Calculated properties

## Cu₂NiPd(101̄0) surface (No. 166), film 4.5 angstroms in thickness
WC results
net spin moment: 0.14 μB per atom

## Mn₂ScYCSi₂ (No. 8)
HSE06 results
net spin moment: 0.72 μB per atom

## Ag₄NdLa₂Mg₄ (No. 71)
r2SCAN results
net spin moment: 0.36 μB per atom

## NiPdCo₆(112̄0) surface (No. 156), film 6.3 angstroms in thickness
PBEsol results
net spin moment: 1.46 μB per atom

## VTiO₄ (No. 44)
r2SCAN results
net spin moment: 0.17 μB per atom

## Co₃V(0001) surface (No. 166), film 19.9 angstroms in thickness
r2SCAN results
remark: doubtful
net spin moment: 0.52 μB per atom

## Y2CoSi2 (C2/m), (010) surface, 4.1 Å film
HSE06 results
net spin moment: 0.28 μB per atom

## Al₂AgMn(110) surface (No. 123), film 9.8 angstroms in thickness
HSE06 results
net spin moment: 0.88 μB per atom

## Cu₃Pd₃Cr, (0001) surface slab, thickness t ≈ 11 Å (ordered-cell indices), Mn substitution at the outermost Cr sites
HSE06 results
remark: doubtful: the cells may be in different spin or electronic states, so their differences needn't come from the stated change
net spin moment: 0.66 μB per atom

## FrCrSe2 (R-3m), (11-20) surface, 7.7 Å film
LAK results
net spin moment: 0.75 μB per atom

## MnRhAs (P63mc), (11-20) surface, 8.1 Å film
MS1 results
net spin moment: 1.29 μB per atom

## RuMoV(100) surface (No. 129), film 4.5 angstroms in thickness
r2SCAN results
remark: doubtful
net spin moment: 0.56 μB per atom

## V2OF4 (C2/c)
r2SCAN+rVV10 results
net spin moment: 0.57 μB per atom

## Ru2Co3 (C2/m)
r2SCAN+rVV10 results
net spin moment: 1.51 μB per atom

## Bi₄U₃Y (No. 221)
r2SCAN results
net spin moment: 1.11 μB per atom

## Zn₃CrZr₄(110) surface (No. 123), film 11.6 angstroms in thickness
PBEsol results
net spin moment: 0.11 μB per atom

## Heusler AlFe₂Mn
PBEsol results
remark: not the ground state
net spin moment: 0.50 μB per atom
lab value: saturation moment per atom = 0.395 μB (L2_1)

## CoNdSi₃ (No. 107)
r2SCAN results
net spin moment: 0.67 μB per atom

## AgPtTi (No. 10)
PBEsol results
net spin moment: 0.21 μB per atom

## RuK₂Br₆(110) surface (No. 12), film 11.7 angstroms in thickness
r2SCAN results
net spin moment: 0.22 μB per atom

## TiRh2Co (C2/m)
AM05 results
net spin moment: 0.05 μB per atom

## Ta2NbVN4 (P-6m2), (11-20) surface, 7.2 Å film
HSE06 results
remark: doubtful
net spin moment: 0.10 μB per atom

## beta-Er₂Si₂O₇(110) surface, film 5.3 angstroms in thickness
PBEsol results
net spin moment: 0.55 μB per atom

## VO, (112̄0) surface slab, approximately 9 Å thick
LDA results
net spin moment: 0.07 μB per atom

## HoCu2Si2 (I4/mmm)
PBEsol results
net spin moment: 0.73 μB per atom

## VHfS₂Se₂ (No. 6)
HISS results
net spin moment: 0.20 μB per atom

## CoNi2Cu2 (P-3m1), (10-10) surface, 8.6 Å film
r2SCAN+rVV10 results
net spin moment: 0.66 μB per atom

## Ir₆FeMn (No. 123)
r2SCAN results
net spin moment: 0.73 μB per atom

## beta-U₂N₃(0001) surface, film 11.3 angstroms in thickness
r2SCAN results
net spin moment: 0.60 μB per atom

## NpNaCO₅(100) surface (No. 31), film 4.9 angstroms in thickness
HSEsol results
net spin moment: 0.25 μB per atom

## Ni₅Ge, (100) surface slab, approximately 11 Å thick
LDA results
net spin moment: 0.11 μB per atom

## Cu₃GeO₄, (010) surface slab, ≈11-Å-thick layer, indices in the ordered crystal's lattice basis
PBEsol results
remark: doubtful
net spin moment: 0.12 μB per atom